Calculated properties

| Crystal | Symmetry | Theory | Unit-cell edge length a [Å] | c-axis lattice parameter [Å] | lab value |
|---|---|---|---|---|---|
| CoGa3 | P42/mnm, tetragonal | OFR2 | 6.162 | 6.377 | a = 6.26, c = 6.48 Å (CoGa3 type, tP16) |